With PET-OMat-S+D3(BJ) (machine-learned potential), we obtain for bismuthinite (Bi2S3) (-0.8% strain applied along the [001] axis) an energy relative to the unstrained cell of 0.263 meV/atom and a uniaxial stress, positive in tension of -0.456 GPa.

Calculations on CdTe (applied [110]–[001] shear of +0.75%) with bond-order (force field) yield an energy relative to the unstrained cell of 0.118 meV/atom and a shear stress of 0.148 GPa.

With PBEsol, we obtain for ZnAg2SiS4 [Pmn2_1] (+1% (001) biaxial strain) an energy relative to the unstrained cell of 1.431 meV/atom and a mean in-plane stress, positive in tension of 1.131 GPa.

With PET-MAD-S 1.6 (machine-learned potential), we obtain for Nb2CuSb3 [P-4m2] (+1.5% strain applied along the [001] axis) an energy relative to the unstrained cell of 2.122 meV/atom and a uniaxial stress, positive in tension of 2.241 GPa.